Simulation summary

- Ba2RhGa2 [C2/m]: r²SCAN colour parameter L* 77, a* value 2, CIE 1976 b* coordinate 2, C* value in CIELAB color space 3
- NaCeSn2Cl8 [P-1]: r²SCAN+U heat of formation -1.77 eV atom⁻¹
- BaSn2P2 [R-3m]: r²SCAN+rVV10 modulus of rigidity 34.8 GPa, elastic modulus (E) 84.2 GPa, negative ratio of transverse to axial strain 0.21, volumetric mass density 5.30 g/cm³, bulk modulus B 47.6 GPa, Ranganathan–Ostoja-Starzewski anisotropy index 1.7
- BiAl2Au5 [Immm, #71]: r²SCAN bare Drude plasma energy 6.34 eV, lowest principal unscreened plasma frequency 4.62 eV, lowest plasmon frequency 11.23 eV, localized surface plasmon resonance quality factor −ε_1/ε_2 at 633 nm 0.68, fraction of incident sunlight absorbed by an opaque specimen 27 %, daylight transmission at 10 nm thickness 20 %
- Pd9Mn2V [P4/mmm, #123]: r²SCAN V 3d contribution to N(E_F) in states per eV per V atom 1.66, Mn 3d contribution to N(E_F) in states per eV per Mn atom 0.14, Pd 4d contribution to N(E_F) in states per eV per Pd atom 0.63
- Ta2Ru3 [I4/mmm]: r²SCAN colour parameter L* 79, a* value 0.00, CIE 1976 b* coordinate 1, C* value in CIELAB color space 1
- Pt3Ni3Nb2 [R32, #155]: r²SCAN modulus of the nickel nuclear quadrupole coupling e²Qq/h 17.4 MHz, highest NQR transition frequency for Ni 9.39 MHz
- skutterudite IrSb3: r²SCAN shifted to the HSE06 gap α_dir(589 nm) 18 per μm, ideal solar cell efficiency η (thickness L = 0.5 μm, direct absorption) 20.0 %
- Sc2Ag2CeS6 [C2/m, #12]: r²SCAN shifted to the HSE06 gap refractive index (589 nm, nearly ⊥ ab plane) 2.94, principal refractive index at 589 nm (7° from a) 3.19, refractive index n_b at 589 nm 3.23
- Zn9Ir2Y3 [Immm, #71]: r²SCAN interband ε_2 at 3 eV 10, interband ε_2 at 5 eV 6.7
- AlCo2Ba2F11 [P3_2, #145]: r²SCAN+U shifted to the HSE06 gap n(E ⊥ c) at 589 nm 1.53, refractive index n_c at 589 nm 1.52
- AgCsTeS3 [P2_1/c, #14]: r²SCAN+rVV10 bulk modulus B 20 GPa
- Cu5NiMg2 [P4/mmm, #123]: r²SCAN intensity reflection coefficient at 450 nm 55 %, intensity reflection coefficient at 550 nm 71 %, intensity reflection coefficient at 633 nm 75 %, intensity reflection coefficient at 650 nm 76 %
- CaYPt2Ga2 [P-3m1]: r²SCAN unscreened plasma frequency 5.38 eV, rms Fermi velocity ⟨v_F²⟩^(1/2) 6.54 ×10⁵ m/s, λ × ρ_0 12.1 ×10⁻¹⁶ Ω m², min. plasma freq. 3.71 eV, Drude plasma energy (maximum over directions) 6.05 eV, product of bulk resistivity and mean free path (ρ_0λ) along the optimal axis 10.1 ×10⁻¹⁶ Ω m²
- IrTiInO6 [P4_2nm, #102]: r²SCAN calculated direct band gap 0.45 eV, bandgap calculated with spin–orbit coupling (SOC) 0.37 eV
- Ca2RbCl5 [Immm, #71]: r²SCAN+rVV10 minimum Ca–Cl interatomic distance 2.68 angstrom, minimum Rb–Cl interatomic distance 3.48 angstrom